First-principles data

amorphous In-Ga-Zn-O (In:Ga:Zn = 3:1:2), In atom (with a share of the trapped electrons; neighbours O at 2.16, 2.30, 2.44, 2.47 and 2.56 Å; nearest metal Zn at 2.69 Å; 1.86 Å from the defect) at an O vacancy holding one H (charge -1; as H on metal; the missing O was bonded to 1 In and 2 Zn; nearest metals Zn at 1.8 Å, In at 1.9 Å, Zn at 1.9 Å, In at 3.1 Å and Ga at 3.5 Å) by HSE06 on r2SCAN geometries (remark: such values missed their lab check, which had only other elements; a learned potential made the glass; it may ionize in a larger cell; metals trap two of the electrons, and in HSE06 such forms are almost never as stable as charge +1) => QCC C_Q for In-115 -442 MHz, EFG tensor asymmetry 0.21
amorphous In-Zn oxide (In:Zn = 1:2), In atom (bonded to 5 O at 2.06 to 2.30 Å), defect-free, quenched sample 4 by LAK on r2SCAN geometries (remark: such values missed their lab check, which had only other elements; a learned potential made the glass) => QCC C_Q for In-115 178 MHz
amorphous In-Ga mixed oxide with a molar In-to-Ga ratio of 2:1, In atom (bonded to 6 O; to 5 O without the defect; 3.71 Å from the defect) at an O vacancy holding two H (charge 0; as two H on metals; the missing O was bonded to 2 In and 1 Ga; nearest metals Ga at 1.9 Å, In at 2.0 Å, In at 2.1 Å, In at 3.4 Å and In at 3.8 Å) by LAK on r2SCAN geometries (remark: such values missed their lab check, which had only other elements; a learned potential made the glass; the structure isn't a minimum in HSE06; includes a lasting rearrangement of the glass) => QCC C_Q for In-115 370 MHz
amorphous In-Zn oxide (In:Zn = 5:1), In atom (bonded to 5 O; 3.31 Å from the defect) at an O vacancy holding one H (charge +1; as H on metal; the missing O was bonded to 2 In and 1 Zn; nearest metals Zn at 1.9 Å, In at 2.2 Å, In at 2.5 Å, Zn at 3.2 Å and In at 3.2 Å) by HSE06 on r2SCAN geometries (remark: such values missed their lab check, which had only other elements; a learned potential made the glass; the sign means little, as η is near 1) => QCC C_Q for In-115 181 MHz
non-crystalline In2O3, In atom (bonded to 5 O; 4.00 Å from the defect) at interstitial H (charge -1; as a hydroxyl; nearest metals In at 2.6 Å, In at 2.7 Å, In at 2.7 Å, In at 2.7 Å and In at 2.9 Å) by r2SCAN (remark: such values missed their lab check, which had only other elements; a learned potential made the glass; it may ionize in a larger cell; metals trap two of the electrons, and in HSE06 such forms are almost never as stable as charge +1) => QCC C_Q for In-115 -116 MHz, EFG tensor asymmetry 0.86
amorphous In-Zn mixed oxide with a molar In-to-Zn ratio of 1:1, In atom (bonded to 6 O at 2.10 to 2.22 Å), defect-free, quenched sample 7 by r2SCAN with semicore states (remark: such values missed their lab check, which had only other elements; a learned potential made the glass) => QCC C_Q for In-115 115 MHz
amorphous In-Ga-Zn-O (In:Ga:Zn = 5:1:3), In atom (bonded to 5 O at 2.07 to 2.17 Å), defect-free, quenched sample 6 by r2SCAN with semicore states (remark: such values missed their lab check, which had only other elements; a learned potential made the glass) => QCC C_Q for In-115 -222 MHz
amorphous In-Ga-Zn-O (In:Ga:Zn = 4:1:1), In atom (bonded to 6 O; 3.08 Å from the defect) at an O vacancy (charge +2; the missing O was bonded to 2 In and 1 Zn; nearest metals Zn at 1.9 Å, In at 1.9 Å, In at 2.3 Å, In at 3.1 Å and In at 3.2 Å) by LAK on r2SCAN geometries (remark: such values missed their lab check, which had only other elements; a learned potential made the glass) => QCC C_Q for In-115 245 MHz
amorphous In-Ga-Zn oxide (In:Ga:Zn = 2:3:1), In atom (bonded to 4 O; to 5 O without the defect; 3.75 Å from the defect) at an O vacancy (charge +2; the missing O was bonded to 1 In and 2 Ga; nearest metals In at 1.9 Å, Ga at 2.5 Å, Ga at 2.6 Å, Ga at 3.0 Å and Ga at 3.3 Å) by HSE06 on r2SCAN geometries (remark: such values missed their lab check, which had only other elements; a learned potential made the glass) => QCC C_Q for In-115 -269 MHz
amorphous In-Ga mixed oxide with a molar In-to-Ga ratio of 1:2, In atom (bonded to 5 O and 1 H; to 6 O without the defect; 2.00 Å from the defect) at an O vacancy with one H 2.7 Å away (charge -1; as H on metal; the missing O was bonded to 1 In and 2 Ga; the metals nearest to the vacant site are Ga at 0.8 Å, In at 2.3 Å, Ga at 2.8 Å, Ga at 3.2 Å and Ga at 3.5 Å) by HSE06 on r2SCAN geometries (remark: such values missed their lab check, which had only other elements; a learned potential made the glass; metals trap two of the electrons, and in HSE06 such forms are almost never as stable as charge +1; the sign means little, as η is near 1) => QCC C_Q for In-115 -121 MHz
amorphous In-Ga-Zn-O (In:Ga:Zn = 3:2:1), In atom (bonded to 6 O; 3.15 Å from the defect) at interstitial H (charge +1; as a hydroxyl; nearest metals Ga at 2.4 Å, In at 2.6 Å, Ga at 2.7 Å, Ga at 2.7 Å and In at 3.2 Å) by r2SCAN (remark: such values missed their lab check, which had only other elements; a learned potential made the glass) => QCC C_Q for In-115 216 MHz, EFG tensor asymmetry 0.87
amorphous In-Ga-Zn-O (In:Ga:Zn = 2:1:3), In atom (bonded to 6 O; 2.65 Å from the defect) at interstitial H (charge +1; as a hydroxyl; nearest metals Zn at 2.3 Å, Ga at 2.5 Å, Ga at 2.6 Å, In at 2.6 Å and In at 2.9 Å) by r2SCAN (remark: such values missed their lab check, which had only other elements; a learned potential made the glass) => QCC C_Q for In-115 213 MHz, EFG tensor asymmetry 0.23
amorphous In-Zn oxide (In:Zn = 2:1), In atom (bonded to 5 O; 3.84 Å from the defect) at an O vacancy holding one H (charge -1; as H on metal; the missing O was bonded to 3 In; nearest metals In at 1.8 Å, In at 2.0 Å, In at 3.0 Å, In at 3.5 Å and Zn at 3.5 Å) by LAK on r2SCAN geometries (remark: such values missed their lab check, which had only other elements; a learned potential made the glass; it may ionize in a larger cell; metals trap two of the electrons, and in HSE06 such forms are almost never as stable as charge +1; includes a lasting rearrangement of the glass) => QCC C_Q for In-115 82 MHz
amorphous In-Ga-Zn oxide (In:Ga:Zn = 10:1:1), In atom (bonded to 4 O; to 5 O without the defect; 3.96 Å from the defect) at interstitial H (charge +1; as a hydroxyl; nearest metals In at 2.6 Å, In at 2.6 Å, Zn at 2.7 Å, In at 2.8 Å and In at 3.3 Å) by r2SCAN (remark: such values missed their lab check, which had only other elements; a learned potential made the glass) => QCC C_Q for In-115 -300 MHz, EFG tensor asymmetry 0.57
amorphous In-Ga-Zn-O (In:Ga:Zn = 2:1:2), In atom (bonded to 6 O; 3.73 Å from the defect) at an O vacancy holding one H (charge -1; as H on metal; the missing O was bonded to 1 Ga and 3 Zn; nearest metals Zn at 1.7 Å, Ga at 2.1 Å, Zn at 2.5 Å, Zn at 2.8 Å and In at 2.8 Å) by LAK on r2SCAN geometries (remark: such values missed their lab check, which had only other elements; a learned potential made the glass; it may ionize in a larger cell; metals trap two of the electrons, and in HSE06 such forms are almost never as stable as charge +1) => QCC C_Q for In-115 200 MHz
amorphous In-Ga mixed oxide with a molar In-to-Ga ratio of 3:1, In atom (bonded to 6 O at 2.07 to 2.50 Å), defect-free, quenched sample 7 by r2SCAN with semicore states (remark: such values missed their lab check, which had only other elements; a learned potential made the glass) => QCC C_Q for In-115 278 MHz